DFT results

Compound, Space group, Case, Theory, Result
MgFe₂As₂, "P2/c, monoclinic", "double counting: fixed, bands: r2scan, kelvin: 600", "r2SCAN+DMFT at 600 K with a fixed double counting, paramagnetic, with an assumed rate for phonons", resistivity at 600 K by DMFT 261 μΩ cm; Seebeck coefficient at 600 K by DMFT -20 μV/K
KBa₃Mn₆Ga₂As₈, "P3̄m1, trigonal", "double counting: fixed, bands: r2scan, kelvin: 600", "r2SCAN+DMFT at 600 K with a fixed double counting, paramagnetic, with an assumed rate for phonons", resistivity at 600 K by DMFT 889 μΩ cm; paramagnet's Seebeck coefficient at 600 K by DMFT -82 μV/K
Mn2Al3Ge, C2, "double counting: fixed, bands: r2scan, kelvin: 600", "r2SCAN+DMFT at 600 K with a fixed double counting, paramagnetic, with an assumed rate for phonons", resistivity at 600 K by DMFT 310 μΩ cm
L21 Fe₂VGe, -, "double counting: fixed, bands: r2scan, kelvin: 600", "r2SCAN+DMFT at 600 K with a fixed double counting, paramagnetic, with an assumed rate for phonons", resistivity at 600 K by DMFT 202 μΩ cm